Computed values

formula & space group & case & theory & remark & result \\
\hline
CaYIr4 & F-43m & +3% biaxial strain in the (001) plane & PBEsol & - & N(E) within ~0.2 eV of E_F 0.911 states/eV per atom; E(ε) − E(0) 24.32 meV atom⁻¹; direction-averaged in-plane stress σ_ip (positive for tension) 7.257 GPa \\
AlCu2 & Cmmm & - & vdW-DF-C09 & - & N(E) within ~0.2 eV of E_F 0.240 states/eV per atom \\
SnCuPdHf & F-43m & - & PBEsol & - & N(E) within ~0.2 eV of E_F 0.342 states/eV per atom; mean Fermi velocity ⟨v_F⟩ 6.852 10⁵ m/s; Voigt–Reuss–Hill shear modulus 32.23 GPa; VRH Young's modulus 90.29 GPa; elastic stiffness c11 165.8 GPa; elastic stiffness c12 144.7 GPa \\
Nb3CN2 & P-62m & - & TM & - & N(E) within ~0.2 eV of E_F 0.446 states/eV per atom \\
1T-palladium diselenide & - & under uniaxial strain of -1% in the [0001] direction & rev-vdW-DF2 & - & N(E) within ~0.2 eV of E_F 0.421 states/eV per atom; mean Fermi velocity ⟨v_F⟩ 5.408 10⁵ m/s; E(ε) − E(0) 0.332 meV atom⁻¹; uniaxial stress σ (positive in tension) -0.479 GPa \\
Zr3AlC & Pm-3m & - & LAK & - & N(E) within ~0.2 eV of E_F 0.431 states/eV per atom \\
Ir3Cr & Pm-3m & [111] axis strained by +3%, remaining dimensions unchanged & optB86b-vdW & - & N(E) within ~0.2 eV of E_F 0.771 states/eV per atom; mean Fermi velocity ⟨v_F⟩ 5.324 10⁵ m/s; spin polarisation near the Fermi level 41.84 %; maximum local spin moment 1.756 Bohr magnetons; E(ε) − E(0) 24.51 meV atom⁻¹; uniaxial stress σ (positive in tension) 18.37 GPa \\
V2LaSi2C & P4/mmm & keeping the LaMo2Si2C lattice & PBEsol+SOC & - & N(E) within ~0.2 eV of E_F 0.763 states/eV per atom \\
IrTiGe & P63/mmc & - & PBEsol & doubtful & N(E) within ~0.2 eV of E_F 0.596 states/eV per atom \\
WMoIrCo & Pmmm & +2.4% biaxial strain in the (001) plane, other dimensions held & HSE06 & - & N(E) within ~0.2 eV of E_F 0.384 states/eV per atom; mean Fermi velocity ⟨v_F⟩ 7.787 10⁵ m/s; E(ε) − E(0) 34.76 meV atom⁻¹; direction-averaged in-plane stress σ_ip (positive for tension) 16.28 GPa \\
Ta3Ru4Cu & Pmmm & +4.5% uniaxial strain along [001] & HSE06 & - & N(E) within ~0.2 eV of E_F 0.112 states/eV per atom; E(ε) − E(0) 26.76 meV atom⁻¹; uniaxial stress σ (positive in tension) 12.59 GPa \\
Zn2Ru3Si & Cmmm & keeping the Ru3Al2Si lattice & optB88-vdW & - & N(E) within ~0.2 eV of E_F 1.004 states/eV per atom \\
Sc2CdO & R3m & - & HSE06 & - & N(E) within ~0.2 eV of E_F 0.470 states/eV per atom; mean Fermi velocity ⟨v_F⟩ 3.906 10⁵ m/s \\
HgGaS2 & I4/mcm & on the lattice of InGaS2 & PBEsol & - & N(E) within ~0.2 eV of E_F 0.302 states/eV per atom \\
InY2S & R-3m & keeping the Sc2InS lattice & r²SCAN+rVV10 & - & N(E) within ~0.2 eV of E_F 0.428 states/eV per atom \\
Rh2MoW3 & Fmm2 & - & LDA & - & N(E) within ~0.2 eV of E_F 0.999 states/eV per atom \\